| Formula | Symmetry | Theory | Result |
|---|---|---|---|
| Sc2Mg | P-3m1 | r²SCAN | net moment 0.4 μB/atom |
| Mg4AgAu5 intermetallic | No. 123 | r²SCAN | volume 17 Å³/atom |
| palladium(II) hexafluoropalladate(IV) | No. 150 | r²SCAN | mean Bader charge (Pd) 1.67 e; mean Bader charge (F) -0.56 e |
| Gd2H2I3Cl | No. 156 | r2SCAN+rVV10 | largest spin moment within a sphere 6.88 μB |
| TlFeS2 (thallium iron sulfide) | No. 12 | r²SCAN | band centre from the valence band top (filled shells, S 3p) -2.60 eV |
| Tl2Co3F8 (thallium cobalt fluoride) | No. 12 | r2SCAN+U+rVV10 | nearest neighbours (Co–F) 2.02 Å; nearest neighbours (Tl–F) 2.53 Å |
| C13H15NO3 | No. 9 | r2SCAN+rVV10 | distance to the next valence band 0.00 eV |
| Zn3In2Te6 | R3 | r2SCAN+rVV10 shifted to the HSE06 gap | calculated onset above band gap 0.05 eV; onset of direct absorption at 10 per μm 2.60 eV; direct absorption at 589 nm 2.9 per μm; efficiency of an ideal solar cell 0.5 μm thick by direct absorption 28.1 % |
| C16H20Cl2N4O4 | No. 5 | r2SCAN+rVV10 | electrons per atom (filled shells, C 2p) 2.7; band centre from the valence band top (filled shells, C 2p) -4.80 eV; electrons per atom (filled shells, H 1s) 0.6; band centre from the valence band top (filled shells, H 1s) -6.18 eV; electrons per atom (filled shells, O 2p) 4.9; band centre from the valence band top (filled shells, O 2p) -3.96 eV |
| Cu2PdGa | P4/mmm | r²SCAN | resistivity times mean free path along worst axis 8.35 ×10⁻¹⁶ Ω m² |
| Sc6BiP2Se3 | No. 12 | r²SCAN | states at Fermi level with spin-orbit coupling 0.38 per eV per atom |
| RbBiSnBr6 (rubidium bismuth tin bromide) | No. 149 | r2SCAN+rVV10 | distance to the next valence band 0.84 eV |
| Ba2CuCr2F14 | C2/c | r2SCAN+U | nearest neighbours (Cr–F) 1.76 Å; nearest neighbours (Cu–F) 1.84 Å; nearest neighbours (Ba–F) 2.64 Å |
| Zr3Ir2Zn intermetallic | No. 123 | r²SCAN | absorption of a small sphere in water (400 to 700 nm) 17 μm²/μm³; absorption of a small sphere in water (700 to 1350 nm) 4.4 μm²/μm³ |
| Ni21SnB20 | Pm-3m | r²SCAN | nearest neighbours (B–B) 1.76 Å; nearest neighbours (Ni–B) 2.00 Å; nearest neighbours (Ni–Sn) 2.96 Å |
| SrYGe3 (strontium yttrium germanide) | No. 63 | r²SCAN | states at the Fermi level per eV per atom of its element (Sr 4d) 0.41; states at the Fermi level per eV per atom of its element (Y 4d) 0.69; states at the Fermi level per eV per atom of its element (Ge 4s) 0.036; states at the Fermi level per eV per atom of its element (Ge 4p) 0.29 |